[HSE03] MoS2, sheet, two layers, parallel, S over S: calculated smallest direct gap = 2.198 eV
[r²SCAN] GaSe, nanosheet, bilayer, parallel stacking, Se over Ga: ionization potential = 5.75 eV
[MACE-MPA-0 (machine-learned potential)] tetragonal GaNiZn2Sb2 [#115], superlattice, 2/2 stacking: volume = 20.5 Å³ per atom
[r²SCAN] hexagonal MoWS2Se2 [#187], superlattice, 1/1 stacking: hole mass (harmonic mean over directions) = 0.719 m_e
[GFN1-xTB (tight binding)] orthorhombic SnSiGe [#51], superlattice, 1/1 stacking: volume = 25.7 Å³ per atom
[PBE+D3(BJ)] ordered AlTe0.5Se0.5, nanosheet, bilayer, parallel stacking, Se over Te: binding energy of the two layers = 0.184 J/m²
[LDA] CrPI, nanosheet, 180°-twisted bilayer, P-on-Cr stacking (remark: doubtful): work function = 4.35 eV
[PBE+D3(BJ)] Bi2S3, nanosheet, 2L, parallel orientation, S eclipsing S: binding energy of the two layers = 0.199 J/m²
[PET-MAD-S 1.6 (machine-learned potential)] In2GaP2As [Imm2]: energy of formation = -0.41 eV per atom
[GGA-PBEsol] KLaSb [Imm2]: density = 4.772 g/cm³, mean distance to the nearest neighbour = 3.297 Å, lattice constant a = 4.662 Å, lattice constant b = 5.110 Å, lattice constant c = 17.52 Å, mean distance from Sb to its 9 nearest neighbours = 3.446 Å
[rev-vdW-DF2] InSe, nanosheet, bilayer, parallel stacking, Se over In: electron affinity = 4.99 eV
[PBE+D3(BJ)] trigonal CdHgZnSe3 [#156] (remark: doubtful: it includes the strain energy of another functional's geometry): energy of formation = -0.44 eV per atom
[r²SCAN] zinc-blende GaAs [F-43m]: shear modulus (Hill average) = 47.70 GPa, Young's modulus (Hill average) = 117.3 GPa, elastic constant C11 = 117.1 GPa, elastic constant C12 = 49.96 GPa, elastic constant C44 = 60.35 GPa, Poisson's ratio (Hill average) = 0.230 [lab value: shear modulus 46.6 GPa, Young's modulus 116 GPa, C11 122.1 GPa (zincblende), C12 53.8 GPa (zincblende, 300 K, recommended value), C44 59.4 GPa (zinc blende), Poisson's ratio 0.29 (sphalerite)]
[PBE+D3(BJ)] InSbSeTe2, nanosheet, 180°-twisted bilayer, Te-on-In stacking: binding energy of the two layers = 0.412 J/m²
[PET-OMat-S (machine-learned potential)] FeCo2 [P-6m2]: volume = 10.8 Å³ per atom
[GW (G₀W₀@PBE)] NaLiNb2O6 [R3], 1 + 1 superlattice: calculated band gap = 4.75 eV
[MACE-MPA-0 (machine-learned potential)] orthorhombic PdAuSn4Bi4 [#17], superlattice, 2/2 stacking: energy of formation = -0.12 eV per atom
[PET-OMat-S (machine-learned potential)] orthorhombic ZrSnSe2S2 [#35], superlattice, 4/4 stacking: energy of formation = -0.75 eV per atom
[RPBE] ordered PtS0.5Te0.5, nanosheet, 180°-twisted bilayer, S-on-Pt stacking: density of states within about 0.2 eV of the Fermi level = 0.543 states/eV per atom
[PBE+D3(BJ)] BiSbSe3, nanosheet, 180°-twisted bilayer, Se-on-Sb stacking: lattice constant a = 4.062 Å, mean distance to the nearest neighbour = 2.858 Å, height between the outermost atoms = 16.59 Å, spacing of the two layers' centres = 9.622 Å
[PBE+D3(BJ)] InScSTe2, nanosheet, 180°-twisted bilayer with S directly above non-interfacial Te: lattice constant a = 4.057 Å, mean distance to the nearest neighbour = 2.750 Å, height between the outermost atoms = 15.88 Å, spacing of the two layers' centres = 9.347 Å
[rev-vdW-DF2] SnGeSSe [Pm]: lattice constant a = 4.425 Å, lattice constant b = 3.935 Å, lattice constant c = 11.07 Å, density = 5.209 g/cm³, mean distance to the nearest neighbour = 2.593 Å, β of the conventional cell = 90.09 °
[CHGNet 0.3.0 (machine-learned potential)] tetragonal VTaO4 [#119]: bulk modulus = 140 GPa
[HSE06] PtSSe, nanosheet, bilayer, 180° twist, Se on top of Se (remark: doubtful): electron affinity = 5.07 eV
[HSE06] WSSe, nanosheet, double layer, 180° relative rotation, S facing a hollow of the other layer: calculated smallest direct gap = 1.683 eV
[HSE06@PBE] KTlPb2I6 [C2/m], 2 + 2 superlattice: calculated band gap = 2.84 eV
[WC] Pd2NiPtGe4 [Pm], 1 + 1 superlattice: density of states within about 0.4 eV of the Fermi level = 0.296 states/eV per atom
[HSE06+D3(BJ)] InGaS2, sheet (remark: doubtful): electron affinity = 3.87 eV
[GGA-PBE] orthorhombic SnSSe [#24]: volume = 32.7 Å³ per atom
[rev-vdW-DF2] NiSO, nanosheet, 180°-twisted bilayer, O-on-Ni stacking: calculated band gap = 0.00 eV
[PET-OMat-S (machine-learned potential)] Co2Sb2PS [Pm]: shear modulus (Hill average) = 67.95 GPa, Young's modulus (Hill average) = 171.4 GPa
[r²SCAN] zinc-blende AlAs: energy of formation = -0.63 eV per atom [lab value: formation enthalpy -27 kcal/mol, or -0.585 eV/atom]